Computed values

crystal & symmetry & method & result \\
\hline
Dy$_2$RuB$_6$ & Pbam, No. 55 & r2SCAN meta-GGA & mean atoms-in-molecules (AIM) charge on Dy 1.64 e; mean atoms-in-molecules (AIM) charge on Ru -0.01 e; mean atoms-in-molecules (AIM) charge on B -0.55 e \\
Sr$_4$Cu$_3$Si & Pmm2, No. 25 & r2SCAN meta-GGA & mean atoms-in-molecules (AIM) charge on Sr 1.24 e; mean atoms-in-molecules (AIM) charge on Cu -1.16 e; mean atoms-in-molecules (AIM) charge on Si -1.46 e \\
Rb$_2$YbMgBi$_2$ & P$\bar{4}$m2, No. 115 & r²SCAN+rVV10 & mean atoms-in-molecules (AIM) charge on Rb 0.71 e; mean atoms-in-molecules (AIM) charge on Yb 1.26 e; mean atoms-in-molecules (AIM) charge on Mg 1.39 e; mean atoms-in-molecules (AIM) charge on Bi -2.04 e \\
C$_8$H$_3$ClN$_4$S$_4$ & P2$_1$/c, No. 14 & r²SCAN+rVV10 & mean atoms-in-molecules (AIM) charge on C 0.12 e; mean atoms-in-molecules (AIM) charge on H 0.18 e; mean atoms-in-molecules (AIM) charge on N -0.65 e; mean atoms-in-molecules (AIM) charge on S 0.32 e; mean atoms-in-molecules (AIM) charge on Cl -0.18 e \\
Ca$_3$ZnAl$_3$Ge$_2$ & P$\bar{6}$2m, No. 189 & r2SCAN meta-GGA & mean atoms-in-molecules (AIM) charge on Ca 1.33 e; mean atoms-in-molecules (AIM) charge on Zn -1.25 e; mean atoms-in-molecules (AIM) charge on Al 0.45 e; mean atoms-in-molecules (AIM) charge on Ge -2.04 e \\
BaSrNbO4 & I4mm & r2SCAN meta-GGA & mean atoms-in-molecules (AIM) charge on Ba 1.51 e; mean atoms-in-molecules (AIM) charge on Sr 1.60 e; mean atoms-in-molecules (AIM) charge on Nb 2.46 e; mean atoms-in-molecules (AIM) charge on O -1.39 e \\
PbInGaF$_6$ & P312, No. 149 & r2SCAN meta-GGA & mean atoms-in-molecules (AIM) charge on Pb 1.61 e; mean atoms-in-molecules (AIM) charge on In 0.98 e; mean atoms-in-molecules (AIM) charge on Ga 2.18 e; mean atoms-in-molecules (AIM) charge on F -0.79 e \\
NaP$_7$ & I4$_1$/acd, No. 142 & r2SCAN meta-GGA & mean atoms-in-molecules (AIM) charge on Na 0.86 e; mean atoms-in-molecules (AIM) charge on P -0.12 e \\
C$_{20}$H$_{18}$CdN$_2$O$_{10}$ & P$\bar{1}$, No. 2 & r²SCAN+rVV10 & mean atoms-in-molecules (AIM) charge on N -1.38 e; mean atoms-in-molecules (AIM) charge on H 0.28 e; mean atoms-in-molecules (AIM) charge on Cd 1.41 e; mean atoms-in-molecules (AIM) charge on C 0.44 e; mean atoms-in-molecules (AIM) charge on O -1.25 e \\
Mg$_2$Pt$_4$ZnSi$_3$ & P$\bar{4}$m2, No. 115 & r2SCAN meta-GGA & mean atoms-in-molecules (AIM) charge on Mg 1.65 e; mean atoms-in-molecules (AIM) charge on Pt -1.66 e; mean atoms-in-molecules (AIM) charge on Zn 0.47 e; mean atoms-in-molecules (AIM) charge on Si 0.95 e \\
Ni2In-type MnNiGa & - & r2SCAN meta-GGA & mean atoms-in-molecules (AIM) charge on Mn 0.62 e; mean atoms-in-molecules (AIM) charge on Ni -0.57 e; mean atoms-in-molecules (AIM) charge on Ga -0.05 e \\
AuTeBr7 & P-1 & r²SCAN+rVV10 & mean atoms-in-molecules (AIM) charge on Au 0.52 e; mean atoms-in-molecules (AIM) charge on Te 1.42 e; mean atoms-in-molecules (AIM) charge on Br -0.28 e \\
CuGaGeS$_4$ & I$\bar{4}$, No. 82 & r2SCAN meta-GGA & mean atoms-in-molecules (AIM) charge on Cu 0.54 e; mean atoms-in-molecules (AIM) charge on Ga 1.30 e; mean atoms-in-molecules (AIM) charge on Ge 1.39 e; mean atoms-in-molecules (AIM) charge on S -0.81 e \\
MgGaSi & Pnma, No. 62 & r2SCAN meta-GGA & mean atoms-in-molecules (AIM) charge on Mg 1.58 e; mean atoms-in-molecules (AIM) charge on Ga -0.22 e; mean atoms-in-molecules (AIM) charge on Si -1.36 e \\
TlSrMnI5 & C2/c & r²SCAN+U+rVV10 & mean atoms-in-molecules (AIM) charge on Tl 0.67 e; mean atoms-in-molecules (AIM) charge on Sr 1.54 e; mean atoms-in-molecules (AIM) charge on Mn 1.18 e; mean atoms-in-molecules (AIM) charge on I -0.68 e \\
PdTeS & C2/m, No. 12 & r2SCAN meta-GGA & mean atoms-in-molecules (AIM) charge on Pd 0.08 e; mean atoms-in-molecules (AIM) charge on Te 0.18 e; mean atoms-in-molecules (AIM) charge on S -0.26 e \\
Eu$_3$WO$_6$Cl$_3$ & P6$_3$/m, No. 176 & r2SCAN meta-GGA & mean atoms-in-molecules (AIM) charge on Eu 2.11 e; mean atoms-in-molecules (AIM) charge on W 3.07 e; mean atoms-in-molecules (AIM) charge on O -1.20 e; mean atoms-in-molecules (AIM) charge on Cl -0.73 e \\
SrCaZnSbAs & Cmc2$_1$, No. 36 & r²SCAN+rVV10 & mean atoms-in-molecules (AIM) charge on Sr 1.42 e; mean atoms-in-molecules (AIM) charge on Ca 1.39 e; mean atoms-in-molecules (AIM) charge on Zn 0.27 e; mean atoms-in-molecules (AIM) charge on Sb -1.53 e; mean atoms-in-molecules (AIM) charge on As -1.56 e \\
Ca$_2$Pt$_3$AgZn$_4$ & P$\bar{4}$m2, No. 115 & r2SCAN meta-GGA & mean atoms-in-molecules (AIM) charge on Ca 1.46 e; mean atoms-in-molecules (AIM) charge on Pt -1.27 e; mean atoms-in-molecules (AIM) charge on Ag -0.20 e; mean atoms-in-molecules (AIM) charge on Zn 0.28 e \\
Pb5Zr4TiO15 & Cm & r2SCAN meta-GGA & mean atoms-in-molecules (AIM) charge on Pb 1.38 e; mean atoms-in-molecules (AIM) charge on Zr 2.66 e; mean atoms-in-molecules (AIM) charge on Ti 2.29 e; mean atoms-in-molecules (AIM) charge on O -1.32 e \\
MgZrIr$_2$ & Fm$\bar{3}$m, No. 225 & r2SCAN meta-GGA & mean atoms-in-molecules (AIM) charge on Mg 1.62 e; mean atoms-in-molecules (AIM) charge on Zr 1.80 e; mean atoms-in-molecules (AIM) charge on Ir -1.71 e \\
PdPt$_3$In$_4$ & R3, No. 146 & r2SCAN meta-GGA & mean atoms-in-molecules (AIM) charge on Pd -0.47 e; mean atoms-in-molecules (AIM) charge on Pt -0.89 e; mean atoms-in-molecules (AIM) charge on In 0.79 e \\
HfPd$_8$Al$_2$ & Immm, No. 71 & r2SCAN meta-GGA & mean atoms-in-molecules (AIM) charge on Hf 1.84 e; mean atoms-in-molecules (AIM) charge on Pd -0.70 e; mean atoms-in-molecules (AIM) charge on Al 1.87 e \\
CsIn$_2$Br$_3$ & Pmc2$_1$, No. 26 & r²SCAN+rVV10 & mean atoms-in-molecules (AIM) charge on Cs 0.83 e; mean atoms-in-molecules (AIM) charge on In 0.67 e; mean atoms-in-molecules (AIM) charge on Br -0.73 e \\